TaNbCN [#28], superlattice period 2 + 2; PBE; mean bond length at the C site for 6-fold coordination: 2.220 Å